* Cu3Ga3Te4Se2 (space group C2), (70-1) surface: r²SCAN+rVV10 E_surf 0.54 J m-2
* Ga4SiO8(2 0 -1) slab (space group C2/m, no. 12): r²SCAN E_surf 0.97 J m-2
* KSnAs(10-10) slab (space group P6_3mc, no. 186): r²SCAN+rVV10 E_surf 0.56 J m-2
* InAlBi2 (space group P-4m2), (210) surface: r²SCAN+rVV10 E_surf 0.54 J m-2
* Al3SiCN3(10-10) slab (space group P3m1, no. 156): r²SCAN (remark: may be polar) E_surf 2.57 J m-2
* SrPdGa3(1 0 1) slab (space group Cmcm, no. 63): PBEsol E_surf 1.08 J m-2
* Y4PbS2 (space group Cmcm), (131) surface: r²SCAN+rVV10 E_surf 1.08 J m-2
* CuGePS(01-18) slab (space group R3m, no. 160): r²SCAN E_surf 0.71 J m-2